| formula | symmetry | method | result |
|---|---|---|---|
| C7H5FO3 | P21/c | r2SCAN+rVV10 | Bader volume averaged over C sites 9.2 Å³; Bader volume averaged over H sites 4.3 Å³; Bader volume averaged over O sites 15.5 Å³; Bader volume averaged over F sites 14.1 Å³ |
| AlCr₃Mg₂S₈ | R-3m | DFT (r2SCAN) | m_h (∥ ab) 4.4 m0; c-axis hole effective mass 3.4 m0 |